Calculated properties

intermetallic PtPd2Ag3 (#164) / r²SCAN-L / density of states within about 0.4 eV of the Fermi level 0.652 states/eV per atom
La2O (lanthanum oxide) (#123), (110) surface plane, 7.7 Å film / BEEF-vdW (remark: doubtful: it includes the strain energy of another functional's geometry) / surface energy 0.70 J/m²
Hg2STe (Fdd2) / optPBE-vdW / volume 32.1 Å³ per atom
TiVNi2Si4 (titanium vanadium nickel silicide) (#139) / PBEsol / formation energy -0.50 eV per atom
magnesium germanium nitride (#14), (001) surface plane, 8.3 Å film / PBEsol / ionization potential 4.96 eV
intermetallic La3Pd6Zn2Al, (10-10) thin film, about 10 Å thick (on the ordered crystal's own axes), with Y for the outermost La / HSE06 (remark: doubtful: the cells may differ in a second way, such as a distortion that only some of them made, so their differences needn't come from the stated change) / density of states within about 0.2 eV of the Fermi level 0.352 states/eV per atom
α-NiMoO4 (C2/m), Re substituting for Mo (site 2 of 2), 1 in 4 / r2SCAN / lattice constant a 9.510 Å / lattice constant b 8.729 Å / lattice constant c 7.689 Å / mean distance from the doped site to its 4 nearest neighbours 1.824 Å / change in volume per atom -0.141 %
HfZr4C4N (#139), (110) surface plane, 9.3 Å film / PBEsol / surface energy 1.75 J/m²
benitoite-type BaSi4O9, substitutional indium on the silicon site (6-fold site), 1 in 8 / vdW-DF-cx / substitution energy 5.86 eV
ordered W0.6Mo0.4S1.2Se0.8 (#8), two-dimensional crystal, 2 layers / HISS / electron affinity 3.97 eV
D024 TiPt3, substitutional copper on the platinum site (site 2 of 2), 1 in 24 / r2SCAN / substitution energy 0.66 eV
intermetallic Pu2Ni2Sn (#127), substitutional cobalt on the nickel site, 12.5% Co / r2SCAN (remark: not the ground state; doubtful) / density of states within about 0.4 eV of the Fermi level 1.320 states/eV per atom / spin polarisation near the Fermi level 64.33 % / largest spin moment on one atom 5.054 μB
ordered HfTa0.5Nb0.5Ge (#71) / SevenNet-l3i5 (machine-learned potential) (remark: without LO-TO splitting) / highest zone-center phonon frequency 229 cm⁻¹
LaPdAs (lanthanum palladium arsenide) (#194), substitutional zinc on the arsenic site, 1 in 8 / PBEsol (remark: doubtful: the average over energy may be far from the value at the Fermi level itself, and can even change the other way) / density of states within about 0.4 eV of the Fermi level 0.424 states/eV per atom
hexagonal tungsten disilicide, substitutional platinum on the tungsten site, 1 in 9 / HSE06 / computed widest gap near the Fermi level 0.204 eV / computed gap between filled and empty levels 0.204 eV [lab value: WSi2 (hexagonal, P6222): band gap = 0.4 eV (film, thermal gap from intrinsic region above 800 K, metastable phase, sheet resistivity vs temperature)]
Mg2GeSe4 (#121), (101) surface plane, 5.2 Å film / r2SCAN / ionization potential 6.57 eV